diamond cubic Si (space group Fd-3m), sodium–platinum complex (Na_i–Pt_Si), spin-polarized, total moment 1 μB at charge state +2 and 0 μB at charge state +1 / r2SCAN (remark: the spin is unsure; the pair isn't bound at some charges; one charge would lose its carrier to a band) / configuration coordinate displacement ΔQ for the +2/+1 transition: 2.02 amu^½ Å / largest atomic displacement between the +2 and +1 charge states: 0.13 Å
one Fe atom on free-standing monolayer 1H-MoS2 with Nb in place of one Mo / HSE06+rVV10 on r2SCAN+rVV10 geometries (remark: the same calculation in r2SCAN+rVV10 missed its lab check) / binding energy at the most stable site, relative to the free atom (positive = bound): 3.06 eV / relative energy of the deepest site (zero: adatom on pristine sheet): -2.02 eV
gaseous InH(OEt), name: ethoxohydridoindium / ωB97M-V//ωB97X-D3(BJ) / In 5p character of the excess-electron orbital in the relaxed anion: 42 % / In 5s character of the excess-electron orbital in the relaxed anion: 30 % / H 1s character of the excess-electron orbital in the relaxed anion: 21 % / root-mean-square orbital radius r_rms of the excess electron (relaxed anion): 2.1 Å
isolated system of one neutral ruthenium atom and one neutral iridium atom, lowest state found, E(AB) − E(A) − E(B) / scalar-relativistic PBE0 (remark: not checked against measurements) / interatomic potential at 0.9 Å: 401.3 eV / interatomic potential at 1 Å: 239.4 eV